Compound & Symmetry & Case & Theory & Result \\
\hline
trigonal ZrTi$_{2}$N$_{3}$ & P-3m1 & P-3m1 site ordering, fraction of unlike pairs = 17% & optB86b-vdW & density of states within about 0.4 eV of the Fermi energy 0.379 states/eV per atom \\
rhombohedral PbZnTe$_{2}$ & R-3m & pressure: 4 GPa & SCAN & density of states within about 0.2 eV of the Fermi energy 0.189 states/eV per atom; average Fermi velocity 6.543 10⁵ m/s \\
monoclinic ordered W$_{0.375}$Mo$_{0.625}$N & Cm & ε_[001] = +1.5%, uniaxial & r2SCAN+rVV10 & average volume per atom 10.2 Å^3/atom \\
orthorhombic BaCa$_{2}$As$_{2}$ & Cmc2$_{1}$ & - & PBEsol & formation energy from the elements -1.14 eV per atom \\